According to r2SCAN+U shifted to the HSE06 gap, manganese selenate in Pnma has a refractive index n along [100] at λ = 589 nm of 1.82, an index of refraction along b at a wavelength of 589 nm of 1.83 and a refractive index nc at 589 nm of 1.82.
According to DFT (r2SCAN), Ag2Au9Sn in P4/mmm has a volume-normalised absorption cross-section of a small spherical particle in water over 400–700 nm of 25 μm²/μm³ and a volume-normalised absorption cross-section of a small spherical particle in water over 700–1350 nm of 2.1 μm²/μm³.
According to DFT (r2SCAN), LaFeRhP2 in I-4m2 has a 4d orbital population per Rh atom (occupied states) of 8.3, a centre of gravity of the occupied Rh 4d states with respect to the Fermi energy of -3.53 eV, a 3p orbital population per P atom (occupied states) of 3.6 and a centre of gravity of the occupied P 3p states with respect to the Fermi energy of -4.38 eV.
At the r2SCAN+U level, CaBiCrO5 in P21/c shows a Vzz(Ca) of -2.18 ×10²¹ V/m², an electric field gradient asymmetry η at the calcium nucleus of 0.50, a magnitude of the Ca quadrupole coupling constant of 2.15 MHz, a highest Ca NQR frequency of 0.450 MHz, a Vzz(Bi) of -63.5 ×10²¹ V/m² and an electric field gradient asymmetry η at the bismuth nucleus of 0.31.